Compound & Symmetry & Case & Theory & Remark & Result \\
\hline
orthorhombic Rh$_4$GeTe$_3$ & Cmcm, #63 & - & DFT (r2SCAN) & - & density 9.50 g/cm³; energy above competing phases 92 meV/atom; cohesive energy 4.42 eV/atom; states at Fermi level 0.58 per eV per atom \\
HfRhAg$_{2}$O$_{5}$ & P2$_{1}$/m & - & DFT (r2SCAN) & - & formation energy -1.49 eV per atom \\
tetragonal gold indium selenide (AuInSe$_2$) & P4$_2$/m, #84 & (1 0 0) facet & DFT (r2SCAN) & may be polar & surface energy 0.53 J/m² \\
triclinic Li$_2$C$_2$O$_4$·10H$_2$O & P$\bar{1}$, #2 & - & hybrid DFT (HSE06) & - & computed band gap 5.34 eV \\
orthorhombic LaMnThOsO$_7$ & Imm2, #44 & - & r²SCAN+U & - & density 8.13 g/cm³; energy above competing phases 104 meV/atom \\
monoclinic Ta$_2$NiO$_4$Se$_2$ & C2/c, #15 & - & r²SCAN+rVV10 & the magnetic order is undecided & magnetic moment 0.00 μB per atom \\
Co2Pd3Be4 & I4/mmm & double counting: fixed, bands: r2scan, kelvin: 600 & r²SCAN+DMFT at 600 K with a fixed double counting & - & magnetic ions' share of the states at the poorer edge of the gap by DMFT, taken as 0 if there is no gap or a wide band sets it 0.00 % \\
LuReN3 & Pnma & compare: mixture & RPBE against the same mixture relaxed again & - & energy in RPBE above the mixture of its competing phases 153 meV per atom \\
cubic Nb-Al compound NbAl$_{12}$ & Im$\bar{3}$, #204 & - & DFT (r2SCAN) & - & volume 17.1 Å³ per atom \\
monoclinic strontium zinc antimonide (SrZnSb$_3$) & C2/m, #12 & - & r²SCAN+rVV10 & - & magnetic moment 0.00 μB per atom \\
tetragonal strontium zirconium oxide (Sr$_3$Zr$_2$O$_7$) & I4/mmm, #139 & - & the RPA on formation and cohesion (on r²SCAN's orbitals) & - & cohesive energy by the RPA 6.26 eV per atom \\
orthorhombic La$_3$Si$_3$Sb & Cmcm, #63 & - & DFT (r2SCAN) & - & volume 26.1 Å³ per atom \\
cubic copper zinc oxide (Cu$_6$ZnO$_8$) & Fm$\bar{3}$m, #225 & - & r²SCAN+DMFT at 600 K & - & magnetic ions' share of the states at the poorer edge of the gap by DMFT, taken as 0 if there is no gap or a wide band sets it 0.00 % \\
monoclinic manganese nickel silicide (Mn$_2$Ni$_3$Si$_3$) & Pm, #6 & - & DFT (r2SCAN) & - & largest atomic moment 3.23 μB; magnetisation 0.00 T; size of the spin polarisation at Fermi level 0.00 %; lead of parallel spins over the best other order -8 meV per magnetic atom \\
monoclinic ruthenium tungsten oxide (Ru$_2$WO$_6$) & P2$_1$/c, #14 & - & DFT (r2SCAN) & - & largest atomic moment 0.80 μB; magnetisation 0.24 T; size of the spin polarisation at Fermi level 97 %; lead of parallel spins over the best other order 6 meV per magnetic atom \\
monoclinic Co$_2$Fe$_2$VO$_6$(PO$_4$) & C2, #5 & - & r²SCAN+U & - & formation energy -1.94 eV per atom \\
Bi2FeTe5 & I4/mmm & - & r²SCAN+rVV10 & - & formation energy -0.01 eV per atom \\
Mn2Au2Te & P21/m & - & r²SCAN+rVV10 & the magnetic order is undecided & magnetic moment 0.42 μB per atom \\
triclinic BaAu$_2$(AsO$_4$)$_2$ & P$\bar{1}$, #2 & - & DFT (r2SCAN) & - & volume 16.1 Å³ per atom \\
AgAu2BiO & P21/c & - & r²SCAN+rVV10 & - & density 13.19 g/cm³; energy above competing phases 48 meV/atom; cohesive energy 3.68 eV/atom; states at Fermi level 0.19 per eV per atom \\
tetragonal manganese cobalt arsenide (MnCo$_2$As$_2$) & P4mm, #99 & - & r²SCAN+rVV10 & - & volume 15.4 Å³ per atom \\
monoclinic Cs$_8$TeSe$_3$ & Pm, #6 & - & hybrid DFT (HSE06) & - & computed band gap 2.68 eV \\
orthorhombic Co-Pt compound Co$_3$Pt & Pmmn, #59 & - & DFT (r2SCAN) & - & shear modulus 97 GPa; Young's modulus 254 GPa \\
Mg4SnB2 & Cm & - & DFT (r2SCAN) & - & volume 16.7 Å³ per atom \\